Calculated properties

We ran PBEsol+D3(BJ) on the (010) surface of BeZn3SeTe3 (space group Cm) (10.3 Å film) (remark: doubtful: it includes the strain energy of another functional's geometry) and found that its surface energy is 0.6 J m⁻². We ran PBEsol on Co2PdNi3 (100) (space group C2/m, no. 12) (8.2 Å film) and found that its surface energy is 2.2 J m⁻². When BiTeS (110) (space group C2/m, no. 12) (4.1 Å film) is calculated with r2SCAN (remark: doubtful: it includes the strain energy of another functional's geometry), the surface energy is 0.2 J m⁻². We ran PBEsol+D3(BJ) on BaZnO2 (010) (space group Pna2_1, no. 33) (11.0 Å film) (remark: doubtful: it includes the strain energy of another functional's geometry) and found that its surface energy is 1.0 J m⁻².